Simulation summary

According to HSE06@PBE, a sheet of InSbSiTe4 (on the lattice of InSbGeTe4) (remark: doubtful) has an ionization energy of 4.67 eV.
According to HSEsol, a nanosheet of SnGeBi₄Se₈ (+1% biaxial strain in its plane) (remark: doubtful) has an ionization energy of 6.08 eV.
According to vdW-DF3-opt2, a nanosheet of Sn₂SeTe has an ionization energy of 4.34 eV.
According to HSE06@PBE, a sheet of SnGeS3 (+1% biaxial strain in its plane) has an ionization energy of 6.27 eV.
According to hybrid DFT (HSE06), a nanosheet of Bi₂O₂ClBr (-1% biaxial strain in its plane) (remark: doubtful) has an ionization energy of 7.99 eV.
According to DFT-PBEsol, a sheet of SnS2 (+1% biaxial strain in its plane) has an ionization energy of 6.83 eV.
At the DFT-PBEsol level, a nanosheet of Mo₂S₂SeTe (remark: doubtful) shows an ionization energy of 5.67 eV.
At the revTPSS level, a nanosheet of WMoS₃Se (+2% uniaxial strain in its plane, at right angles to a shortest lattice vector, other dimensions held) (remark: doubtful) shows an ionization energy of 5.88 eV.
At the DFT-PBEsol level, a nanosheet of SnPbSe₂ (remark: doubtful) shows an ionization energy of 5.47 eV.
According to PBEsol+D3, a sheet of Sb2Te3 has an ionization energy of 4.90 eV.
At the DFT-PBEsol level, a nanosheet of Hf₃TiS₈ (-1.5% biaxial strain in its plane) shows an ionization energy of 5.99 eV.
At the DFT (LDA) level, a nanosheet of AlSe shows an ionization energy of 6.07 eV.
According to hybrid DFT (HSE06), a nanosheet of Hf₄ZrSe₁₀ (+0.75% biaxial strain in its plane) has an ionization energy of 6.27 eV.
According to TASK, a nanosheet of MgCl₂ (+1% biaxial strain in its plane) has an ionization energy of 8.92 eV.
At the hybrid DFT (HSE06) level, a nanosheet of Ge₂SeTe (+3% uniaxial strain along a shortest lattice vector, other dimensions held) (remark: doubtful) shows an ionization energy of 4.64 eV.
According to WC, a nanosheet of PbI₂ (-0.5% biaxial strain in its plane) has an ionization energy of 6.28 eV.